DFT results

[SevenNet-l3i5 (machine-learned potential)] MnFeInGa (space group Pmmm) (remark: doubtful: it relaxed to a cell whose proportions differ from the given one's by over 8%): shear modulus (Hill average) = 32.45 GPa, Young's modulus (Hill average) = 86.41 GPa, Poisson's ratio (Hill average) = 0.331, longitudinal speed of sound in a polycrystal = 3.991 km/s, transverse speed of sound in a polycrystal = 2.004 km/s, elastic Debye temperature = 270.3 K
[r2SCAN] SbAsV₂O₈ (space group P2): hole mass (harmonic mean over directions) = 1.455 m_e
[HSE06] ZnO (space group P6₃mc), (11-20) plane strained biaxially by -1%: computed band gap = 2.4 eV [measured: unstrained ZnO (phase not stated): band gap 3.37 eV (intrinsic ZnO)]
[r²SCAN+D3(BJ)-ATM] Hf₂SnGeO₈ (space group I-4m2): volume = 12 Å³ per atom
[PBEsol] Zn₂Ge₂P₂SbAs (space group P1), ε_biax = +2.4% in the (001) plane, all other strains zero: energy relative to the unstrained cell = 11.89 meV/atom, mean in-plane stress, positive in tension = 3.381 GPa
[r²SCAN+D3(BJ)] Sc₂AsPSe₈ (space group P1): bulk modulus = 33 GPa
[r2SCAN] PtAl (space group P4/nmm): resistivity times mean free path, ρλ (in the basal plane) = 9.362 10⁻¹⁶ Ω m², resistivity times mean free path, ρλ (along c) = 10.86 10⁻¹⁶ Ω m², energy relative to the P213 structure = 98.41 meV/atom
[r2SCAN] alpha-Ti (space group P6₃/mmc), +2% [0001] uniaxial strain, lateral dimensions fixed: resistivity at 300 K = 46 μΩ cm [measured: unstrained Ti (P63/mmc): resistivity 42 μΩ cm (bulk)]